SnBiP2 (space group R-3m) was studied in r²SCAN, where its colour CIELAB (L*) equals 91, its colour CIELAB (a*) equals 0.00, its colour CIELAB (b*) equals -2 and its colour CIELAB (C*) equals 2.

Within r²SCAN, Ba2Au4InAl3 (space group P-4m2) is found to have a colour CIELAB (L*) of 87, a colour CIELAB (a*) of -3, a colour CIELAB (b*) of 6 and a colour CIELAB (C*) of 7.

Rh4Al (space group I4/m) was studied in r²SCAN, where its colour CIELAB (L*) equals 88, its colour CIELAB (a*) equals 0.00, its colour CIELAB (b*) equals 1 and its colour CIELAB (C*) equals 1.

VFe3Ni4 (space group I4/mmm) was studied in r²SCAN, where its colour CIELAB (L*) equals 85, its colour CIELAB (a*) equals 0.00, its colour CIELAB (b*) equals 4 and its colour CIELAB (C*) equals 4.

Within r²SCAN, Sr3Pd4In4 (space group I-43m) is found to have a colour CIELAB (L*) of 74, a colour CIELAB (a*) of 2, a colour CIELAB (b*) of -3 and a colour CIELAB (C*) of 4.

Within r²SCAN, Cu2HfGe (space group Cmcm) is found to have a colour CIELAB (L*) of 78, a colour CIELAB (a*) of 0.00, a colour CIELAB (b*) of 2 and a colour CIELAB (C*) of 2.

TaS2 (tantalum disulfide) (space group R-3m) was studied in r²SCAN+rVV10, where its colour CIELAB (L*) equals 72, its colour CIELAB (a*) equals -4, its colour CIELAB (b*) equals 27 and its colour CIELAB (C*) equals 27.

Within r²SCAN, Y3RuRh2 (space group Cmmm) is found to have a colour CIELAB (L*) of 72, a colour CIELAB (a*) of 2, a colour CIELAB (b*) of 9 and a colour CIELAB (C*) of 9.

TiW2Ru5B2 (space group P4/mbm) was studied in r²SCAN, where its colour CIELAB (L*) equals 80, its colour CIELAB (a*) equals 0.00, its colour CIELAB (b*) equals -2 and its colour CIELAB (C*) equals 2.

SrPd2In5 (space group Immm) was studied in r²SCAN, where its colour CIELAB (L*) equals 86, its colour CIELAB (a*) equals -2, its colour CIELAB (b*) equals 6 and its colour CIELAB (C*) equals 7.

Mg2Ga7 (space group P-31m) was studied in r²SCAN, where its colour CIELAB (L*) equals 91, its colour CIELAB (a*) equals 1, its colour CIELAB (b*) equals -3 and its colour CIELAB (C*) equals 3.

Within r²SCAN, Nb14WPt (space group Cmmm) is found to have a colour CIELAB (L*) of 83, a colour CIELAB (a*) of 1, a colour CIELAB (b*) of 4 and a colour CIELAB (C*) of 4.

Mg2RhIrO8 (space group Cmmm) was studied in r²SCAN, where its colour CIELAB (L*) equals 71, its colour CIELAB (a*) equals 1, its colour CIELAB (b*) equals 18 and its colour CIELAB (C*) equals 18.

Mg2PtIn (space group P4/mmm) was studied in r²SCAN, where its colour CIELAB (L*) equals 89, its colour CIELAB (a*) equals 2, its colour CIELAB (b*) equals 7 and its colour CIELAB (C*) equals 7.

La6As3P2Se (space group C2/m) was studied in r²SCAN+rVV10, where its colour CIELAB (L*) equals 62, its colour CIELAB (a*) equals 2, its colour CIELAB (b*) equals 0.00 and its colour CIELAB (C*) equals 2.

Within r²SCAN, Mg4In3 (space group Immm) is found to have a colour CIELAB (L*) of 94, a colour CIELAB (a*) of -1, a colour CIELAB (b*) of 1 and a colour CIELAB (C*) of 1.